{"formula": "BiSb₃S₆", "sg": "P2₁/m", "xc": "HSE06 hybrid DFT", "calculated band gap [eV]": 1.40}
{"formula": "pyrochlore lanthanum hafnate", "sg": "Fd3̄m", "experiment": "La2Hf2O7 (Fd-3m): band gap = 5.6 eV (film, photoconductivity)", "xc": "DFT (PBEsol)", "calculated band gap [eV]": 4.21}